DFT results

As3 H4 P1 Ra4 [R3m] was studied in PBEsol+SOC (remark: doubtful: it includes the strain energy of another functional's geometry), where its alloy formation enthalpy from the R3m parent compounds RaAsH and RaPH equals 1.859 meV/atom.
Within PBEsol+SOC, Ra2AsPH2 [Pm] (remark: doubtful: it includes the strain energy of another functional's geometry) is found to have an alloy formation enthalpy from the R3m parent compounds RaAsH and RaPH of 2.568 meV/atom.